Calculated properties

According to PBE, SnCdLi2S4 (space group #31) ((010) in-plane biaxial strain of +1.5%) has an effective mass of electrons of 0.27 mₑ.
At the PBE level, Ge5Si (space group P3m1) shows a cell volume per atom of 23 Å³ per atom.
According to PBEsol, NiCoSi2 (space group #123) ((100) in-plane biaxial strain of -3.6%) has a min. optical phonon freq. at Γ (imag. as negative) of 118.7 cm^-1.
According to PBEsol, Ti2Ba3O7 (space group #42) ((001) in-plane biaxial strain of +2%) (remark: doubtful) has a harmonic average of the effective mass of holes over crystal directions of 1.461 mₑ and a strain energy per atom of 8.180 meV/atom.
According to SevenNet-l3i5 (machine-learned potential), Ni3Pd3GeSi2 (space group #174) has a min. optical phonon freq. at Γ (imag. as negative) of 90.73 cm^-1.
At the r2SCAN level, Si5C3 (space group #6) shows a minimum distance from Si to its nearest neighbors of 1.843 Å and a distance from Si to its farthest first-shell neighbor of 2.764 Å.
According to PBE, ordered Hf0.5Zr0.5Si2 (space group #51) ((010) in-plane biaxial strain of +1%) has a density of states N(E) averaged over approximately EF ± 0.4 eV of 0.255 states/eV per atom, a strain energy per atom of 2.464 meV/atom and a mean in-plane stress (negative in compression) of 2.383 GPa.
At the PBEsol level, PdCuAu (space group #10) (applied [100]–[010] shear of +3.6%) shows an avg. NN distance rNN of 2.578 Å, a minimum distance from Au to its nearest neighbors of 2.658 Å and a distance from Au to its farthest first-shell neighbor of 2.900 Å.
At the PET-MAD-S 1.6 (machine-learned potential) level, Al2S3 (space group #167) shows a min. optical phonon freq. at Γ (imag. as negative) of 170.6 cm^-1.
At the PBE level, PbTaCSn (space group P3m1) (remark: doubtful: it includes the strain energy of another functional's geometry) shows a formation energy of 0.5 eV/atom.
According to PBE+D3(BJ), AlB3P4 (space group Imm2) has a formation energy of 0.2 eV/atom.
At the r2SCAN level, CoMn (space group #187) (remark: without LO-TO splitting) shows an ω_max(Γ) of 318 cm^-1.
At the HSE06@PBE level, zircon-type ZrSiO4 ((001) in-plane biaxial strain of -1.5%) shows a calculated Eg (direct) of 7.399 eV.
At the GFN1-xTB (tight binding) level, ordered Zr0.25Ti0.75Se2 (space group #65) (remark: doubtful: it relaxed to a cell whose proportions differ from the given one's by over 8%) shows a cell volume per atom of 22 Å³ per atom.
At the PBEsol level, AgCuCo2Nb2 (space group #51) (applied [100]–[010] shear of +3%) shows a net spin moment of 0.2 μ_B/atom.
At the PBE level, NbTaLi2O6 (space group #5) (under uniaxial strain of +1% in the [001] direction) shows a harmonic average of the effective mass of holes over crystal directions of 1.532 mₑ.
According to PBE, ordered Ti0.5Zr0.5O2 (space group #65) (same cell size and shape as TiGeO4) has an avg. NN distance rNN of 1.909 Å and an average nearest-neighbor distance at the 6-coordinate Zr site of 2.007 Å.
According to PBEsol, a sheet of Pt2Sn2S4Te3Se has a lattice parameter along the a axis of 7.462 Å, a unit cell dimension b of 12.92 Å, an avg. NN distance rNN of 2.516 Å and a thickness t measured between outermost atomic centres of 3.615 Å.
According to PET-MAD-S 1.6 (machine-learned potential), ordered Sc0.5Al0.5N (space group #141) (under 9 GPa pressure) has a cell volume per atom of 10 Å³ per atom.
At the r2SCAN level, W2Ti2SeTe7 (space group P3m1) shows a density of states N(E) averaged over approximately EF ± 0.4 eV of 0.308 states/eV per atom.
At the AM05 level, ordered W0.25Mo0.75N (space group #186) (under 7.5 GPa pressure) shows a density of states N(E) averaged over approximately EF ± 0.4 eV of 0.388 states/eV per atom.
At the PBEsol level, ZrO2 (space group #225) (same cell size and shape as CeO2) shows an effective mass of electrons of 0.98 mₑ.
According to PBEsol, cubic CeO2 ((111) in-plane biaxial strain of +1.5%) has a strain energy per atom of 4.079 meV/atom and a mean in-plane stress (negative in compression) of 3.515 GPa.
According to rVV10, GeIn3SbSe7 (space group #156) has a formation energy of -0.4 eV/atom.